## TaNb3Co4P4 (Pm)
r2SCAN results
d_min(Ta–first shell): 2.553 Å
longest Ta bond length in the first coordination shell: 2.991 Å

## ZrTaW2C4 (C2/m)
r2SCAN results
d_min(Ta–first shell): 2.202 Å
longest Ta bond length in the first coordination shell: 2.283 Å